DFT results

With PBEsol on r2SCAN+rVV10 geometries, we obtain for polar orthorhombic Pca2₁ HfO₂ with Al on an Hf site paired with a vacant O site at the 180° domain wall on (010) (tetragonal distortion in phase across the boundary, polar layers not offset, net charge +1, pair at nonpolar parent coordinates (0, 0, 0) and (0.25, -0.25, 0.25), O site of coordination number 3, 53 Å² of boundary per pair) (remark: not checked against measurements; the defect partly reverses its neighbours; uncorrected for its images' field, which can attract the wall) a size of its energy difference between the two domains of 0.678 eV.